rev-vdW-DF2 gives GeBi₄Te₇ in No. 164 (3 GPa) a hole effective mass mh* harmonically averaged over directions of 0.042 m_e.